- TiMo(0 1 0) surface (Cmmm, No. 65), film 7.0 angstroms in thickness: DFT (PBEsol) electron work function 4.3 eV
- AuSb2 (Pa-3, No. 205), Bi substitutional on Sb, site fraction 1/16: DFT (r2SCAN) ΔE_sub 0.1 eV
- Mg3Zn3S5Se (P3m1, No. 156), neutral Zn vacancy (site 2 of 3), 48-atom host supercell, chemical potentials taken from the elemental phases: MACE-MPA-0 (machine-learned potential) defect formation enthalpy ΔHf 3.7 eV
- PtPd2 (P-3m1): DFT (PBEsol) (remark: doubtful) density of states within about 0.4 eV of the Fermi energy 1.553 states/eV per atom
- ZrNiGe2 (Pmn21, No. 31): DFT (PBE) density of states within about 0.2 eV of the Fermi energy 0.435 states/eV per atom
- Ta2NbC3(0 0 1) surface (I4/mmm, No. 139), film 13.3 angstroms in thickness: DFT (PBEsol) density of states within about 0.2 eV of the Fermi energy 0.299 states/eV per atom
- CdZnSe2 (R3m), (11-20) surface, 4.2 Å film: DFT (PBE) E_vac − E_VBM 5.8 eV
- Ga3Al2P4As (Cm, No. 8), neutral P vacancy (site 3 of 4), 30-atom host supercell, chemical potentials taken from the elemental phases: PET-OMat-S (machine-learned potential) defect formation enthalpy ΔHf 3.6 eV
- GeS2 (P42/nmc, No. 137): PBE+D3(BJ) computed Eg (direct) 1.288 eV
- NaYbS2(11-20) surface (R-3m, No. 166), film 3.9 angstroms in thickness: hybrid DFT (HSE06) (remark: 4f levels left out) E_vac − E_CBM 2.4 eV
- TaNbAsP(0 1 0) surface (Imm2, No. 44), film 10.2 angstroms in thickness: DFT (PBEsol) mean distance to the closest neighbouring atom 2.512 Å, film thickness (nucleus to nucleus) 8.825 Å, separation of the closest pair of atoms 2.460 Å
- Zr2As3P (Pm), Hf substituting for Zr (site 4 of 4), 25% Hf: DFT (PBEsol) density of states within about 0.4 eV of the Fermi energy 0.185 states/eV per atom
- WTe2CrO12 (Pmm2): DFT (PBE) (remark: doubtful) mean interatomic distance between tellurium and its 5 nearest neighbouring atoms 1.918 Å
- W3Mn(0001) surface (R-3m, No. 166), film 3.6 angstroms in thickness: DFT-LDA E_surf 3.5 J m-2
- LiOs2AgO6 (R32), B substituting for O (next to 1 Li and 2 Os), 1 in 24: DFT (PBEsol) a 5.298 Å, unit-cell parameter c 13.25 Å, ⟨dNN⟩ (dopant site, 3-fold coordination) 2.066 Å, relative change in volume per atom 1.311 %
- ordered AlP0.25As0.75 (Amm2, No. 38): DFT (PBEsol) a 3.985 Å, lattice parameter b 7.965 Å, unit-cell parameter c 11.25 Å